Within PET-OMat-S (machine-learned potential), Pd5SiTi (space group P4/mmm) (remark: without LO-TO splitting) is found to have a highest zone-center phonon of 346 cm-1.